When Ba₆PdPt₂Au (R3) is calculated with DFT-r2SCAN, the states at Fermi level with spin-orbit coupling is 0.63 per eV per atom.

When Mn₂Ni₅Sn (Pbam) is calculated with DFT-r2SCAN, the states at Fermi level with spin-orbit coupling is 0.37 per eV per atom.